rhombohedral Hf₃C₂Bi₂ (R-3m) was studied in r²SCAN+D4, where its barrier to sliding equals 1.44 meV/Å² and its barrier to sliding, at the harder gap if there are two equals 1.44 meV/Å².

Mg2Al2Te2S3 (P-3m1) was studied in HSE06, where its computed band gap equals 2.97 eV.

Within r2SCAN, orthorhombic Ga₂ZnTa (Cmmm) is found to have a net moment of 0.00 μB/atom.

V7SiO20 (P-1) was studied in r²SCANh, where its density equals 3.02 g/cm³ and its energy above competing phases equals 85 meV/atom.